Calculated properties

## Au₃Cu (110) [Pmmm], 4.1 Å film
DFT (r2SCAN) results
surface energy: 1.17 J/m2

## YPt2In [P21/m], (010) surface, 4.4 Å film
hybrid DFT (HSE06) results
remark: doubtful: it includes the strain energy of another functional's geometry
surface energy: 1.09 J/m2

## Ag8Cu [R-3], (0001) surface, 6.9 Å film
MEAM (force field) results
surface energy: 0.84 J/m2

## ordered YSc₀.₅In₀.₅N₂ (100) [Pmm2], 11.9 Å film
vdW-DF3-opt2 results
remark: doubtful: it includes the strain energy of another functional's geometry
surface energy: 1.13 J/m2

## Sc₃IrGa₅ (101̄0) [P6̄2m], 17.1 Å film
DFT-PBEsol results
surface energy: 1.67 J/m2

## VMoN₂ (112̄0) [P6̄m2], 7.0 Å film
PET-OMAD-S (machine-learned potential) results
surface energy: 2.83 J/m2

## BaCoTe2O8 [C2/m], (100) surface, 8.4 Å film
PET-OMat-S (machine-learned potential) results
surface energy: 0.58 J/m2

## YAu₂ (001) [I4/mmm], 17.9 Å film
DFT (r2SCAN) results
surface energy: 1.31 J/m2

## UWC₂ (100) [Pnma], 11.2 Å film
PET-OMat-S (machine-learned potential) results
surface energy: 2.93 J/m2

## Hf₆CuZn₅ (001) [Immm], 20.7 Å film
r²SCAN+SOC results
remark: doubtful: it includes the strain energy of another functional's geometry
surface energy: 1.92 J/m2

## RbLiWO₄ (100) [I4̄], 14.4 Å film
MACE-MPA-0 (machine-learned potential) results
surface energy: 0.35 J/m2

## SrSnS₃ (112̄0) [R3̄], 6.8 Å film
MS0 results
remark: doubtful: it includes the strain energy of another functional's geometry
surface energy: 0.30 J/m2

## Cd₅ZnTe₆ (101̄0) [P31m], 20.4 Å film
hybrid DFT (HSE06) results
surface energy: 0.21 J/m2

## K3NiO2 [P42/mnm], (100) surface, 12.0 Å film
DFT (r2SCAN) results
surface energy: 0.58 J/m2

## La₂Cu₃Ga₆ (101̄0) [P6̄2m], 6.6 Å film
DFT-PBEsol results
surface energy: 1.30 J/m2

## Ag₂Cu₃ (101) [I4/mmm], 8.2 Å film
hybrid DFT (HSE06) results
remark: doubtful: it includes the strain energy of another functional's geometry
surface energy: 1.19 J/m2